First-principles data

We ran HSE06 hybrid DFT on a neutral Li-on-Y antisite defect in YLF (lithium yttrium tetrafluoride) (periodic cell with 24 atoms) and found that its total spin moment per cell is 2 μB and its largest local spin magnetic moment μ_spin is 0.544 μB.
When a neutral vacant Ta site (6-fold site) in MgTiTa₂O₈ in C2 (periodic cell with 24 atoms) is calculated with r²SCAN+D3(BJ), the total spin moment per cell is 5 μB and the largest local spin magnetic moment μ_spin is 1.087 μB.
We ran DFT (PBEsol) on Li on the Mg site (site 2 of 2) in ordered Mg₀.₇₅Zn₀.₂₅O in C2/c (1/12 substitution) (remark: doubtful) and found that its total spin moment per cell is 0.195 μB and its largest local spin magnetic moment μ_spin is 0.034 μB.
When Hg on the Ga site in orthorhombic lanthanum gallium oxide in Pnma (1/8 substitution) is calculated with r²SCAN+rVV10, the total spin moment per cell is 1 μB and the largest local spin magnetic moment μ_spin is 0.246 μB.
When Mo substituting for Zr in SrZrO3 in Pnma (12.5% Mo) is calculated with AM05, the total spin moment per cell is 2 μB and the largest local spin magnetic moment μ_spin is 1.366 μB.
When Ir on the Sn site in scrutinyite-type tin(IV) oxide (1/8 substitution) is calculated with DFT-LDA, the total spin moment per cell is 1 μB and the largest local spin magnetic moment μ_spin is 0.564 μB.
We ran r2SCAN meta-GGA on Mg substituting for Si in beta-Sr2SiO4 in P21/c (1 in 4) and found that its total spin moment per cell is 2 μB and its largest local spin magnetic moment μ_spin is 0.609 μB.
When Cd substituting for V in Zn3V2O8 in Cmce (1 in 4) is calculated with DFT (PBEsol) (remark: doubtful: the moment doesn't fit the electron count, so bands are partly filled on this k-mesh), the total spin moment per cell is 2.5 μB and the largest local spin magnetic moment μ_spin is 0.620 μB.
We ran r²SCAN+rVV10 on Cd on the Lu site in fergusonite lutetium orthotantalate in C2/c (1/4 substitution) and found that its total spin moment per cell is 1 μB and its largest local spin magnetic moment μ_spin is 0.108 μB.
We ran HISS on a neutral Mg-on-P antisite in a sheet of CaMgP2Se6 (30-atom cell) (remark: doubtful) and found that its total spin moment per cell is 3 μB.
When a neutral Ir vacancy in RuIr3Co3 in P63/m (28-atom cell) is calculated with HSE06 hybrid DFT (remark: doubtful), the total spin moment per cell is 37.29 μB.
We ran r2SCAN meta-GGA on Mg on the Li site in lithium azide in C2/m (1/12 substitution) (remark: doubtful) and found that its total spin moment per cell is 0.912 μB.
When Ga on the Cd site in ordered Mg₀.₂₅Cd₀.₇₅Te in P-43m (1/12 substitution) is calculated with HSE06 hybrid DFT (remark: doubtful), the total spin moment per cell is 1 μB.
When Cu on the Hg site in CsLiHgSe₂ in Cmme (1/6 substitution) is calculated with DFT-LDA, the total spin moment per cell is 0.999 μB and the largest local spin magnetic moment μ_spin is 0.222 μB.
When Cl on the S site in a sheet of strontium dithionate (25% Cl substitution) is calculated with r2SCAN meta-GGA, the total spin moment per cell is 1 μB and the largest local spin magnetic moment μ_spin is 0.172 μB.
We ran r2SCAN meta-GGA on Ni substituting for Ta in M-type GdTaO4 in C2/c (1 in 4) and found that its total spin moment per cell is 29 μB and its largest local spin magnetic moment μ_spin is 6.928 μB.
When Bi on the Te site (site 7 of 8) in ordered HgS₀.₁Se₀.₁Te₀.₈ in P1 (1/16 substitution) is calculated with r²SCAN+D4 (remark: doubtful: the moment doesn't fit the electron count, so bands are partly filled on this k-mesh), the total spin moment per cell is 0.556 μB and the largest local spin magnetic moment μ_spin is 0.123 μB.
When a neutral Si vacancy in Mn2FeSi in I4/mmm (32-atom cell) is calculated with r2SCAN meta-GGA (remark: doubtful: the cell may not be fully relaxed), the total spin moment per cell is 60.22 μB and the largest local spin magnetic moment μ_spin is 3.328 μB.
We ran r2SCAN meta-GGA on Cu on the Mg site in KMg₄Sb₃ in P4/mmm (1/16 substitution) (remark: doubtful) and found that its total spin moment per cell is 0.248 μB and its largest local spin magnetic moment μ_spin is 0.044 μB.
When Pd on the Ag site in AgNCO in P2₁/m (1/8 substitution) is calculated with r²SCAN+rVV10, the total spin moment per cell is 1 μB and the largest local spin magnetic moment μ_spin is 0.621 μB.
When a neutral vacant As site (site 4 of 4) in ordered AlAs₀.₈Sb₀.₂ in Cm (periodic cell with 50 atoms) is calculated with DFT (PBEsol) (remark: doubtful: the moment doesn't fit the electron count, so bands are partly filled on this k-mesh), the total spin moment per cell is 0.744 μB and the largest local spin magnetic moment μ_spin is 0.082 μB.
When a neutral vacant P site (site 2 of 2) in MgMn₂P₂O₈F₂ in P1 (periodic cell with 30 atoms) is calculated with DFT (PBEsol) (remark: doubtful: the cell isn't fully relaxed), the total spin moment per cell is 13 μB and the largest local spin magnetic moment μ_spin is 3.197 μB.
When Fe on the Si site (site 3 of 3) in δ-strontium metasilicate (1/6 substitution) is calculated with PBEsol+SOC, the total spin moment per cell is 3.997 μB, the largest local spin magnetic moment μ_spin is 2.965 μB and the magnitude of the largest atomic orbital magnetic moment is 0.006 μB.
We ran r²SCAN+rVV10 on Si substituting for As in Cs2Al2As2O9 in P-1 (1 in 4) and found that its total spin moment per cell is 1 μB and its largest local spin magnetic moment μ_spin is 0.665 μB.
We ran r2SCAN meta-GGA on a neutral I vacancy (site 1 of 4) in Rb2FeI4 in P21 (28-atom cell) and found that its total spin moment per cell is 15 μB and its largest local spin magnetic moment μ_spin is 3.438 μB.
When Mg on the Bi site in SrBi₂O₆ in P-31m (1/6 substitution) is calculated with PBEsol+SOC, the total spin moment per cell is 3 μB, the largest local spin magnetic moment μ_spin is 0.391 μB and the magnitude of the largest atomic orbital magnetic moment is 0.001 μB.
We ran DFT (PBEsol) on Ag substituting for Ge (site 2 of 2) in HfGe3O8 in P2/m (1 in 12) and found that its total spin moment per cell is 1 μB and its largest local spin magnetic moment μ_spin is 0.333 μB.
When Ni on the vanadium site in zircon-type lutetium vanadate in I4₁/amd (1/6 substitution) is calculated with r²SCAN+rVV10, the total spin moment per cell is 3 μB and the largest local spin magnetic moment μ_spin is 1.467 μB.
When Li on the Si site (site 1 of 3) in 6H-carborundum (1/24 substitution) is calculated with r2SCAN meta-GGA (remark: doubtful: the moment doesn't fit the electron count, so bands are partly filled on this k-mesh), the total spin moment per cell is 1.875 μB and the largest local spin magnetic moment μ_spin is 0.367 μB.
When Zr on the Bi site (site 1 of 2) in Sr₂Bi₂O₅ in P2₁/m (1/8 substitution) is calculated with DFT (PBEsol) (remark: doubtful), the total spin moment per cell is 0.332 μB and the largest local spin magnetic moment μ_spin is 0.007 μB.
When N substituting for O (site 3 of 5) in alpha-NiMoO4 in C2/m (6.25% N) is calculated with optB88-vdW, the total spin moment per cell is 7 μB and the largest local spin magnetic moment μ_spin is 1.510 μB.
We ran r²SCAN+D3(BJ)-ATM on P on the O site (site 2 of 3) in KInGe₂O₆ in C2/c (1/24 substitution) and found that its total spin moment per cell is 1 μB and its largest local spin magnetic moment μ_spin is 0.438 μB.